Formula & Case & Method & Remark & Result \\
\hline
clean Ge(001)-2×1, strained by −3.0% in its plane & neutral P atom on Ge's site, 1.20 nm² cell & r²SCAN+rVV10 & this method missed its lab check & segregation energy from layer 9 to layer 2, negative if favorable -0.70 eV \\
H-covered Si(001)-2×1, strained by −1.5% in its plane & neutral Bi atom on Si's site, 2.29 nm² cell & RPBE//r²SCAN+rVV10 & r2SCAN+rVV10 missed its lab check & segregation energy from layer 9 to layer 2, negative if favorable -0.22 eV; segregation energy from the ninth to the third atomic layer (between the dimer rows), negative if favourable -0.14 eV; segregation energy from the ninth to the third atomic layer (under a dimer row), negative if favourable 0.08 eV; E_seg(9→4), inter-row site, negative = favourable -0.15 eV; layer-9-to-layer-4 segregation energy, beneath-dimer-row position, negative values favour segregation 0.18 eV; ΔE_seg (L9 → L6), <0 favourable 0.00 eV \\